Simulation summary

Li4MgN2 (P63mc) by r2SCAN → volume 9.2 Å³/atom
PbInGe4N7 (P31c), (10-10) surface by r2SCAN → surface energy 1.66 J/m2
PtMgTeO₆ (No. 163) by r2SCAN → net moment 0.00 μB/atom
VNi2Be (P63/mmc), (10-11) surface, no spin by PBEsol → surface energy 2.72 J/m2